DFT results

compound  symmetry  method  heat of formation [eV per atom]
TlBiO2  P4mm  rev-vdW-DF2  -1.02
BaGeF6  R-3m  r²SCAN+rVV10  -3.42
Bi2SnS4  R-3m  HSE06+D3  -0.40
tetragonal Be₅PoTe₄  I4̄m2, no. 119  r²SCAN+rVV10  -0.39
tetragonal Ti₂Fe₄GaAs  P4/mmm, no. 123  r²SCAN  -0.25
orthorhombic VIrB  Pnma, no. 62  GGA-PBEsol  -0.50
triclinic Na₄Cu₂TiSnO₈  P1̄, no. 2  r²SCAN+U  -1.91
trigonal Pt₇Se₈  P3̄m1, no. 164  rev-vdW-DF2  -0.30